Cu6B12O25 (P1)
functional: r²SCAN+U
remark: the magnetic order is undecided
largest local moment: 0.74 Bohr magnetons
saturation magnetisation μ_0M_s: 0.12 T
min(E_non-FM) − EFM: -1 meV per magnetic atom